Computed values

r2SCAN+rVV10 run on AlCl₃ adsorbed on Si(111)-(1×1)-Cl with monolayer Cl termination of the top Si atoms, coverage 0.87 per nm², intact finished: surface preparation energy (distortion to the adsorption geometry) = 0.00 eV, adsorbate deformation energy = 0.01 eV, interaction energy between the deformed adsorbate and the deformed surface = -0.37 eV, nonlocal correlation contribution to the adsorption energy (dispersion) = -0.24 eV, ΔE_ZPE on adsorption = 0.01 eV, maximum harmonic frequency of the adsorbate = 614 cm⁻¹
r2SCAN+rVV10 run on BuSH adsorbed on TiN(111), with a full layer of O in the places of the next N, and H on one O in three, coverage 1.08 per nm², intact (remark: an idealized termination) finished: surface preparation energy (distortion to the adsorption geometry) = 0.05 eV, adsorbate deformation energy = 0.06 eV, interaction energy between the deformed adsorbate and the deformed surface = -0.97 eV, nonlocal correlation contribution to the adsorption energy (dispersion) = -0.42 eV
r2SCAN+rVV10 run on HfCp2Cl2 adsorbed on bare Ru(0001), coverage 0.99 per nm², intact (remark: at best metastable, as a reacted form is lower in r2SCAN+rVV10) finished: surface preparation energy (distortion to the adsorption geometry) = 0.11 eV, adsorbate deformation energy = 2.02 eV, interaction energy between the deformed adsorbate and the deformed surface = -4.24 eV, nonlocal correlation contribution to the adsorption energy (dispersion) = -1.22 eV
r2SCAN+rVV10 run on adsorption structure of SiH₃(NiPr₂) on bare, non-hydroxylated m-HfO₂(-111), coverage 0.76 per nm², intact (remark: at best metastable, as a reacted form is lower in r2SCAN+rVV10) finished: surface preparation energy (distortion to the adsorption geometry) = 0.78 eV, adsorbate deformation energy = 1.78 eV, interaction energy between the deformed adsorbate and the deformed surface = -3.93 eV, nonlocal correlation contribution to the adsorption energy (dispersion) = -0.72 eV